B3LYP-D4/C-PCM run on first transition state in the aqueous cleavage of the In-O bond of In(OH)2(H2O)-OSn(OH)3 (a cluster model of an oxide of In, Ga, Zn or Sn, such as IGZO or ITO) by F⁻, 3 further explicit waters, etchant at 1 mol/L, a path on which the metal first binds the new group; at this point: In-F forms finished: indium–oxygen separation along the bond to the leaving group = 2.148 Å, imaginary-mode frequency νi (magnitude) = 65 1/cm, d(In–F) of the forming bond = 3.063 Å, attack angle relative to the bond to the leaving group = 74 degrees
B3LYP-D4/C-PCM run on the first intermediate in the aqueous cleavage of the In-O bond of In(OH)2(H2O)-OIn(OH)2(H2O) (a cluster model of In2O3) by NH2OH (by its O), 3 further explicit waters, etchant at 1 mol/L, a path on which the metal first binds the new group; at this point: with the bond whole and a new group other than water on the metal finished: indium–oxygen separation along the bond to the leaving group = 2.228 Å
ωB97X-D3(BJ) run on gaseous InO⁻, singlet, anion of: indium monoxide finished: In–O distance = 1.906 Å
B3LYP-D4/C-PCM run on the first transition state in the aqueous cleavage of the In-O bond of In(OH)2(H2O)-OSn(OH)3 (a cluster model of an oxide of In, Ga, Zn or Sn, such as IGZO or ITO) by H2O2 (keeping its O-O bond), 3 further explicit waters, etchant at 1 mol/L, a path on which the metal first binds the new group; at this point: In-O forms finished: indium–oxygen separation along the bond to the leaving group = 2.150 Å, imaginary-mode frequency νi (magnitude) = 84 1/cm, d(In–O) of the forming bond = 2.884 Å, attack angle relative to the bond to the leaving group = 74 degrees
B3LYP-D4/C-PCM run on the second transition state in the aqueous cleavage of the In-O bond of In(OH)2(H2O)-OIn(OH)2(H2O) (a cluster model of In2O3) by NH2OH (by its O), 3 further explicit waters, etchant at 1 mol/L, a path on which the metal first binds the new group; at this point: H transfer finished: indium–oxygen separation along the bond to the leaving group = 2.175 Å, imaginary-mode frequency νi (magnitude) = 471 1/cm
B3LYP-D4/C-PCM run on second saddle point along the reaction path for In–O bond rupture by HBr in water-solvated In(OH)₂(H₂O)-OIn(OH)₂(H₂O) (cluster model for In₂O₃), 3 further explicit waters, etchant at 1 mol/L, its parts already together, a path on which the metal first binds the new group; at this point: In-O breaks finished: indium–oxygen separation along the bond to the leaving group = 2.960 Å, imaginary-mode frequency νi (magnitude) = 90 1/cm
B3LYP-D4/C-PCM run on aqueous [In(OH)3-OSi(OH)3]⁻, before any attack on the bond shown by the dash (remark: continuum solvation is poor at so high a charge) finished: indium–oxygen separation along the bond to the leaving group = 2.090 Å
B3LYP-D4/C-PCM run on second transition state in the aqueous cleavage of the In-O bond of In(OH)2(H2O)-OZn(OH)(H2O)2 (a cluster model of an oxide of In, Ga, Zn or Sn, such as IGZO or ITO) by HCl, 3 further explicit waters, etchant at 1 mol/L, its parts already together, a path on which the metal first binds the new group; at this point: H transfer finished: indium–oxygen separation along the bond to the leaving group = 2.306 Å, imaginary-mode frequency νi (magnitude) = 397 1/cm
ωB97X-D3(BJ) run on gaseous InOF⁺, doublet, cation of: fluorooxoindium finished: In–O distance = 1.927 Å, In–F distance = 1.849 Å, θ(F–In–O) = 180 degrees
ωB97X-D3(BJ) run on gaseous In(OH)⁺, doublet, cation of: hydroxoindium finished: In–O distance = 1.992 Å
B3LYP-D4/C-PCM run on third transition state in the aqueous cleavage of the In-O bond of In(OH)2(H2O)-OSn(OH)3 (a cluster model of an oxide of In, Ga, Zn or Sn, such as IGZO or ITO) by H2O2 (keeping its O-O bond), 3 further explicit waters, etchant at 1 mol/L, a path on which the metal first binds the new group; at this point: In-O breaks finished: indium–oxygen separation along the bond to the leaving group = 2.915 Å, imaginary-mode frequency νi (magnitude) = 91 1/cm
B3LYP-D4/C-PCM run on first transition state (TS1) for HF₂⁻ attack on In(OH)F(H₂O)-OIn(OH)₂(H₂O) (a cluster representing In₂O₃) leading to In–O bond rupture in water, 3 further explicit waters, etchant at 1 mol/L, a path on which the metal first binds the new group; at this point: In-F forms and In-O breaks finished: indium–oxygen separation along the bond to the leaving group = 2.139 Å, imaginary-mode frequency νi (magnitude) = 127 1/cm, d(In–F) of the forming bond = 2.582 Å, attack angle relative to the bond to the leaving group = 82 degrees
B3LYP-D4/C-PCM run on first transition state in the aqueous cleavage of the In-O bond of [In(OH)3-OSi(OH)3]⁻ (a cluster model of a silicate of In) by HCl, 3 further explicit waters, etchant at 1 mol/L, its parts already together, a path on which the metal first binds the new group; at this point: In-Cl forms finished: indium–oxygen separation along the bond to the leaving group = 2.098 Å, imaginary-mode frequency νi (magnitude) = 64 1/cm, d(In–Cl) of the forming bond = 3.223 Å, attack angle relative to the bond to the leaving group = 80 degrees
ωB97X-D3(BJ) run on gaseous In(OH)2, name: dihydroxoindium finished: In–O distance (center to ligand) = 1.999 Å, θ_O-In-O = 114 degrees
B3LYP-D4/C-PCM run on intermediate in the aqueous cleavage of the In-O bond of In(OH)2(H2O)-OIn(OH)2(H2O) (a cluster model of In2O3) by HF2⁻ with NH4⁺, 3 further explicit waters, etchant at 1 mol/L, its parts already together, a path on which the metal first binds the new group; at this point: with the bond whole and a new group other than water on the metal finished: indium–oxygen separation along the bond to the leaving group = 2.153 Å, new-bond length d(In–F) = 2.146 Å, ∠(new ligand–central atom–leaving group) = 85 degrees
B3LYP-D4/C-PCM run on second intermediate in the aqueous cleavage of the In-O bond of In(OH)2(H2O)-OIn(OH)2(H2O) (a cluster model of In2O3) by HO2⁻ (keeping its O-O bond), 3 further explicit waters, etchant at 1 mol/L, a path on which the metal first binds the new group; at this point: with the bond whole and a new group other than water on the metal finished: indium–oxygen separation along the bond to the leaving group = 2.148 Å
B3LYP-D4/C-PCM run on second transition state in the aqueous cleavage of the In-O bond of In(OH)2(H2O)-OGa(OH)2(H2O) (a cluster model of an oxide of In, Ga, Zn or Sn, such as IGZO or ITO) by HF2⁻, 3 further explicit waters, etchant at 1 mol/L, a path on which the metal first binds the new group; at this point: In-F forms finished: indium–oxygen separation along the bond to the leaving group = 2.140 Å, imaginary-mode frequency νi (magnitude) = 72 1/cm, d(In–F) of the forming bond = 2.978 Å, attack angle relative to the bond to the leaving group = 57 degrees
B3LYP-D4/C-PCM run on third transition state in the aqueous cleavage of the In-O bond of [In(OH)3-OSi(OH)3]⁻ (a cluster model of a silicate of In) by F⁻, 3 further explicit waters, etchant at 1 mol/L, a path on which the metal first binds the new group; at this point: In-O breaks (remark: continuum solvation is poor at so high a charge) finished: indium–oxygen separation along the bond to the leaving group = 3.064 Å, imaginary-mode frequency νi (magnitude) = 44 1/cm
B3LYP-D4/C-PCM run on In(OH)₂(H₂O)-OIn(OH)₂(H₂O) (solvent: water), before any attack on the bond shown by the dash, its lowest tautomer has a proton moved finished: indium–oxygen separation along the bond to the leaving group = 2.160 Å
ωB97X-D3(BJ) run on gaseous In(OH)3⁻, doublet, anion of: trihydroxoindium finished: In–O distance (center to ligand) = 2.083 Å, θ_O-In-O = 105 degrees
B3LYP-D4/C-PCM run on reaction intermediate for cleavage of the In–O bond in In(OH)F(H₂O)-OIn(OH)₂(H₂O) (In₂O₃ cluster model) by H₃PO₄ in aqueous solution, 3 further explicit waters, etchant at 1 mol/L, a path on which the metal first binds the new group; at this point: with the bond whole and a new group other than water on the metal finished: indium–oxygen separation along the bond to the leaving group = 2.149 Å
B3LYP-D4/C-PCM run on reaction intermediate for cleavage of the In–O bond in In(OH)₂(H₂O)-OIn(OH)₂(H₂O) (In₂O₃ cluster model) by HBr in aqueous solution, 3 further explicit waters, etchant at 1 mol/L, its parts already together, a path on which the metal first binds the new group; at this point: with the bond whole and a new group other than water on the metal (remark: a structure keeps a stray imaginary mode) finished: indium–oxygen separation along the bond to the leaving group = 2.208 Å, new-bond length d(In–Br) = 2.667 Å, ∠(new ligand–central atom–leaving group) = 96 degrees
B3LYP-D4/C-PCM run on the first transition state in the aqueous cleavage of the In-O bond of In(OH)2(H2O)-OIn(OH)2(H2O) (a cluster model of In2O3) by HCl, 3 further explicit waters, etchant at 1 mol/L, its parts already together, a path on which the metal first binds the new group; at this point: In-Cl forms finished: indium–oxygen separation along the bond to the leaving group = 2.127 Å, imaginary-mode frequency νi (magnitude) = 68 1/cm, d(In–Cl) of the forming bond = 3.285 Å, attack angle relative to the bond to the leaving group = 67 degrees
B3LYP-D4/C-PCM run on first intermediate in the aqueous cleavage of the In-O bond of In(OH)2(H2O)-OGa(OH)2(H2O) (a cluster model of an oxide of In, Ga, Zn or Sn, such as IGZO or ITO) by HF2⁻, 3 further explicit waters, etchant at 1 mol/L, a path on which the metal first binds the new group; at this point: with the bond whole and a new group other than water on the metal finished: indium–oxygen separation along the bond to the leaving group = 2.204 Å, new-bond length d(In–F) = 2.077 Å, ∠(new ligand–central atom–leaving group) = 97 degrees